crystal & theory & grain boundary energy [J m-2] \\
\hline
a Σ19(331) grain boundary in Cu & LDA (Quantum ESPRESSO, on a learned potential's structure) & 1.02 \\